Calculated properties

Calculations on Al_{Zr}-Al_{Zr} in monoclinic ZrO2 in P21/c (charge -1, spin 1/2, about C1 symmetry, nucleus: O with 1 Al at 1.92 Å and 1 Zr at 2.22 Å, with the most spin) with PBEsol on HSE06 geometries (remark: this charge is never the stable one) yield an isotropic ¹⁷O hyperfine coupling a of -35.9 MHz, an axial ¹⁷O hyperfine coupling b (A∥ = a + 2b) of -91.6 MHz, a quadrupole coupling eQVzz/h of ¹⁷O of -9.56 MHz and a net spin on the atom (in its Voronoi cell) of 0.612 electrons.
Calculations on wurtzite AlN alloyed with Sr and Zr at 8.33% and 8.33% of the cation sites, respectively (unstressed, one Al40Sr4Zr4N48 SQS, uniform polarity inversion across the flat-layer hexagonal state) with r2SCAN+rVV10 (remark: this method missed its lab check; real films switch at far lower fields) yield an intrinsic coercive field from the path's steepest slope (forward) of 33.8 MV/cm and an intrinsic coercive field from the path's steepest slope (backward) of 27.9 MV/cm.